Ti3Te2S4(0001) surface (space group R-3m, rhombohedral) was studied in r²SCAN+rVV10, where its surface formation energy equals 0.2 J/m^2.
MnAl2B (space group Pmmn, orthorhombic) was studied in r2SCAN meta-GGA, where its ΔEf equals -0.2 eV/atom.
Ba6Ga2TeO12(001) surface (space group C2/m, monoclinic) was studied in band alignment in G0W0 (on r²SCAN's bands), where its ionisation energy of the most stable surface (G₀W₀) equals 4.67 eV and its G0W0 electron affinity equals 0.04 eV.
Within HSE06 hybrid DFT, Cs2Rb2(BF4)2Te (space group R-3m, rhombohedral) is found to have a calculated lowest direct bandgap of 3.48 eV and a calculated band gap in the presence of spin-orbit coupling of 3.05 eV.
La2MnTiO6 (space group P21/c) was studied in r²SCAN+U, where its G equals 72 GPa and its Young's modulus of elasticity equals 188 GPa.
Within a learned potential, on slabs that it relaxed and DFT didn't, K2PtSb2 (space group Cmcm) is found to have a weighted surface energy ⟨γ⟩ from the Wulff construction (slabs optimised with an ML potential, not with DFT) of 0.35 J/m^2, a surface area share of the dominant form in the equilibrium morphology (slabs relaxed by ML potential, not DFT) of 44 %, an equilibrium morphology flatness from MLFF-optimised slabs without DFT re-optimisation of 1.07, an equilibrium crystal shape (ECS) elongation from MLFF-relaxed slabs without DFT relaxation of 2.47 and a Wulff shape sphericity (MLIP-relaxed slabs, no DFT relaxation) of 0.83.
Within r2SCAN meta-GGA, MgS2O3 (space group Pnma) is found to have a G of 33 GPa and a Young's modulus of elasticity of 81 GPa.
Ni10Pt9H2 (space group R-3m) was studied in r2SCAN meta-GGA, where its atomic volume equals 12 Å³/atom.
GaTa52Se27 (space group P1, triclinic) was studied in r²SCAN+D4, where its net spin moment equals 0.0 Bohr magnetons per atom.
Within r²SCAN+D4, HgAs2O6 (space group P-31m, trigonal) is found to have a ΔEf of -1.2 eV/atom.
Within r2SCAN meta-GGA, Zr4Mn3Fe3Co2(10-14) surface (space group R-3m, rhombohedral) is found to have a surface formation energy of 2.3 J/m^2.
Hf4As8O27 (space group P1) was studied in r2SCAN meta-GGA, where its atomic volume equals 16 Å³/atom.
Within DFT (PBEsol), Zr3V2Si3C(10-10) surface (space group P63/mcm, hexagonal) is found to have an electron work function of 4.9 eV.
Cs6SbTe5O11F7 (space group P-1) was studied in r²SCAN+rVV10, where its calculated density equals 4.81 g/cm3, its energy relative to competing phases equals 18 meV per atom and its E_coh per atom equals 3.85 eV/atom.
NpZr2C2N (space group P4/nmm, tetragonal) was studied in DFT (PBEsol), where its calculated density equals 9.69 g/cm3, its energy relative to competing phases equals 92 meV per atom and its electronic DOS g(EF) equals 0.73 per eV per atom.
The neutral point defect Vac_Nb in Nb3Ge (space group P4/mmm, tetragonal) (Nb-rich limit) was studied in r2SCAN meta-GGA, where its E_f equals -1.1 eV.